Computed values

PBE predicts that PbHgTe$_{2}$ in P$\bar{4}$m2 has a mass per unit volume of 6.449 g/cm^3, a mean nearest-neighbor separation of 2.968 Å, a lattice constant a of 4.882 Å, a c of 7.163 Å and an avg. NN distance at the Pb site (4 neighbors) of 3.161 Å.
PET-OMAD-S (machine-learned potential) gives V$_{2}$Ti$_{3}$Si$_{3}$ in P6$_{3}$/mcm (-2% biaxial strain parallel to (10$\bar{1}$0)) a V/N of 13.7 Å3/atom.
PET-OMat-S (machine-learned potential) predicts that SnSeN$_{2}$S in I$\bar{4}$m2 has a lowest optical phonon frequency at Γ (imaginary shown as negative) of -60.95 cm^-1.
MACE-MPA-0 (machine-learned potential) gives ZnMg$_{6}$S$_{7}$ in I$\bar{4}$m2 a bulk modulus of 58 GPa.
optB88-vdW predicts that WVS3Te in Pmn21, #31 (remark: doubtful) has an average DOS within approximately ±0.4 eV of the Fermi level of 0.483 states/eV per atom.
MACE-MPA-0+D3(BJ) (machine-learned potential) gives SnSiO4 in Ima2 a V/N of 23.7 Å3/atom.
PBE+U gives SnMn$_{2}$CaO$_{6}$ in Amm2 a lattice constant a of 3.901 Å, a lattice constant b of 8.041 Å and a c of 7.394 Å.
PBEsol predicts that NiAs-type BiNi (+1.6% biaxial strain parallel to (11$\bar{2}$0)) has a strain along the (11$\bar{2}$0) plane normal of -1.739 %.